When Al8SiCN4S2 (Amm2) is calculated with hybrid DFT (HSE06) (remark: doubtful: it includes the strain energy of another functional's geometry), the Al4CN2S–Al4SiN2S mixing energy (I-42m endmembers as reference) is 33.69 meV per atom.